DFT results

* V6CoRh (Pm-3): DFT-r2SCAN plasma frequency 3.10 eV, rms Fermi velocity 2.99 ×10⁵ m/s, resistivity times mean free path 16.4 ×10⁻¹⁶ Ω m²
* monoclinic Ca₂LaIrO₆ (P2₁/c): DFT-r2SCAN plasma frequency 0.21 eV, rms Fermi velocity 0.85 ×10⁵ m/s, lowest plasma frequency 0.14 eV, highest plasma frequency 0.25 eV, resistivity times mean free path along best axis 847 ×10⁻¹⁶ Ω m², spin polarisation of current -100 %
* Rb2TlCdBr6 (P21/c): r2SCAN+rVV10 plasma frequency 1.62 eV, rms Fermi velocity 3.60 ×10⁵ m/s, resistivity times mean free path 69.2 ×10⁻¹⁶ Ω m², lowest plasma frequency 1.47 eV, highest plasma frequency 1.69 eV, resistivity times mean free path along best axis 61.7 ×10⁻¹⁶ Ω m²
* ScTiCo4Al2 (P4/mmm): DFT-r2SCAN plasma frequency 3.88 eV, rms Fermi velocity 5.56 ×10⁵ m/s, resistivity times mean free path 18.9 ×10⁻¹⁶ Ω m², lowest plasma frequency 3.38 eV, highest plasma frequency 4.73 eV, resistivity times mean free path along best axis 12.9 ×10⁻¹⁶ Ω m²
* orthorhombic Mg₅Pd₂Sn₂ (Cmce): DFT-r2SCAN plasma frequency 5.13 eV, rms Fermi velocity 7.43 ×10⁵ m/s, resistivity times mean free path 15.7 ×10⁻¹⁶ Ω m², lowest plasma frequency 3.59 eV, highest plasma frequency 5.78 eV, resistivity times mean free path along best axis 13.0 ×10⁻¹⁶ Ω m²
* rhombohedral Mg₄Ni₃Pd (R-3m): DFT-r2SCAN plasma frequency 6.12 eV, rms Fermi velocity 8.24 ×10⁵ m/s, resistivity times mean free path 11.3 ×10⁻¹⁶ Ω m², lowest plasma frequency 6.02 eV, highest plasma frequency 6.16 eV, resistivity times mean free path along best axis 11.1 ×10⁻¹⁶ Ω m²
* tetragonal YIr₂GaSi (P4/nmm): DFT-r2SCAN plasma frequency 4.42 eV, rms Fermi velocity 4.86 ×10⁵ m/s, resistivity times mean free path 13.3 ×10⁻¹⁶ Ω m², lowest plasma frequency 3.85 eV, highest plasma frequency 4.68 eV, resistivity times mean free path along best axis 12.1 ×10⁻¹⁶ Ω m²
* tetragonal Nb₂Pd₉Bi (P4/mmm): DFT-r2SCAN plasma frequency 2.65 eV, rms Fermi velocity 2.62 ×10⁵ m/s, resistivity times mean free path 22.4 ×10⁻¹⁶ Ω m², lowest plasma frequency 1.97 eV, highest plasma frequency 2.93 eV, resistivity times mean free path along best axis 18.6 ×10⁻¹⁶ Ω m²
* cubic PtIn₇GeO₈ (F-43m): DFT-r2SCAN plasma frequency 1.51 eV, rms Fermi velocity 2.70 ×10⁵ m/s, resistivity times mean free path 59.0 ×10⁻¹⁶ Ω m²
* tetragonal YRhPdSi₂ (I-4m2): DFT-r2SCAN plasma frequency 4.02 eV, rms Fermi velocity 4.29 ×10⁵ m/s, resistivity times mean free path 15.8 ×10⁻¹⁶ Ω m², lowest plasma frequency 3.22 eV, highest plasma frequency 5.26 eV, resistivity times mean free path along best axis 10.6 ×10⁻¹⁶ Ω m²
* tetragonal Sc₂PdCu₂ (P4/mbm): DFT-r2SCAN plasma frequency 4.22 eV, rms Fermi velocity 4.01 ×10⁵ m/s, resistivity times mean free path 12.2 ×10⁻¹⁶ Ω m², lowest plasma frequency 3.94 eV, highest plasma frequency 4.35 eV, resistivity times mean free path along best axis 11.9 ×10⁻¹⁶ Ω m²
* monoclinic In₆Sn₂Bi (C2/c): DFT-r2SCAN plasma frequency 4.05 eV, rms Fermi velocity 6.31 ×10⁵ m/s, resistivity times mean free path 20.7 ×10⁻¹⁶ Ω m², lowest plasma frequency 3.91 eV, highest plasma frequency 4.22 eV, resistivity times mean free path along best axis 19.4 ×10⁻¹⁶ Ω m²
* hexagonal Ni₂SnTe₂ (P6₃/mmc): r2SCAN+rVV10 plasma frequency 4.45 eV, rms Fermi velocity 5.11 ×10⁵ m/s, resistivity times mean free path 13.8 ×10⁻¹⁶ Ω m², lowest plasma frequency 2.67 eV, highest plasma frequency 5.11 eV, resistivity times mean free path along best axis 10.7 ×10⁻¹⁶ Ω m²
* HfTiMnIr (F-43m): DFT-r2SCAN plasma frequency 2.60 eV, rms Fermi velocity 4.73 ×10⁵ m/s, resistivity times mean free path 37.9 ×10⁻¹⁶ Ω m²
* tetragonal ThIrSi₃ (I4mm): DFT-r2SCAN plasma frequency 3.77 eV, rms Fermi velocity 5.26 ×10⁵ m/s, resistivity times mean free path 20.0 ×10⁻¹⁶ Ω m², lowest plasma frequency 2.77 eV, highest plasma frequency 4.17 eV, resistivity times mean free path along best axis 17.3 ×10⁻¹⁶ Ω m²
* monoclinic La₄CoAg (C2/c): DFT-r2SCAN plasma frequency 2.03 eV, rms Fermi velocity 2.28 ×10⁵ m/s, resistivity times mean free path 29.5 ×10⁻¹⁶ Ω m², lowest plasma frequency 1.82 eV, highest plasma frequency 2.19 eV, resistivity times mean free path along best axis 25.7 ×10⁻¹⁶ Ω m²
* monoclinic Mg₄Sc₃Si₈O₂₄ (P2): DFT-r2SCAN plasma frequency 0.53 eV, rms Fermi velocity 0.67 ×10⁵ m/s, resistivity times mean free path 199 ×10⁻¹⁶ Ω m², lowest plasma frequency 0.18 eV, highest plasma frequency 0.87 eV, resistivity times mean free path along best axis 89.1 ×10⁻¹⁶ Ω m²
* tetragonal Ti₂FeB₂ (P4/mbm): DFT-r2SCAN plasma frequency 2.62 eV, rms Fermi velocity 2.65 ×10⁵ m/s, resistivity times mean free path 21.6 ×10⁻¹⁶ Ω m², lowest plasma frequency 1.75 eV, highest plasma frequency 3.80 eV, resistivity times mean free path along best axis 11.9 ×10⁻¹⁶ Ω m²
* monoclinic AgAuTe₄ (P2/c): r2SCAN+rVV10 plasma frequency 0.69 eV, rms Fermi velocity 3.60 ×10⁵ m/s, resistivity times mean free path 397 ×10⁻¹⁶ Ω m², lowest plasma frequency 0.50 eV, highest plasma frequency 0.78 eV, resistivity times mean free path along best axis 326 ×10⁻¹⁶ Ω m²
* hexagonal TmFe₄B (P6/mmm): DFT-r2SCAN plasma frequency 3.41 eV, rms Fermi velocity 3.97 ×10⁵ m/s, resistivity times mean free path 19.1 ×10⁻¹⁶ Ω m², lowest plasma frequency 2.78 eV, highest plasma frequency 4.42 eV, resistivity times mean free path along best axis 14.1 ×10⁻¹⁶ Ω m²
* orthorhombic MgAg₁₄Sb (Amm2): DFT-r2SCAN plasma frequency 5.02 eV, rms Fermi velocity 8.19 ×10⁵ m/s, resistivity times mean free path 17.9 ×10⁻¹⁶ Ω m², lowest plasma frequency 4.56 eV, highest plasma frequency 5.78 eV, resistivity times mean free path along best axis 14.4 ×10⁻¹⁶ Ω m²
* monoclinic Ba₃Au₃Sn₈ (C2/m): DFT-r2SCAN plasma frequency 2.62 eV, rms Fermi velocity 5.18 ×10⁵ m/s, resistivity times mean free path 39.7 ×10⁻¹⁶ Ω m², lowest plasma frequency 1.94 eV, highest plasma frequency 3.40 eV, resistivity times mean free path along best axis 25.3 ×10⁻¹⁶ Ω m²
* tetragonal LaHf₂Rh₂ (I4/mmm): DFT-r2SCAN plasma frequency 3.63 eV, rms Fermi velocity 3.74 ×10⁵ m/s, resistivity times mean free path 15.0 ×10⁻¹⁶ Ω m², lowest plasma frequency 2.92 eV, highest plasma frequency 3.93 eV, resistivity times mean free path along best axis 13.0 ×10⁻¹⁶ Ω m²
* orthorhombic PtCu₂AuZn₄ (Pmm2): DFT-r2SCAN plasma frequency 7.58 eV, rms Fermi velocity 10.7 ×10⁵ m/s, resistivity times mean free path 9.46 ×10⁻¹⁶ Ω m², lowest plasma frequency 6.34 eV, highest plasma frequency 8.55 eV, resistivity times mean free path along best axis 7.61 ×10⁻¹⁶ Ω m²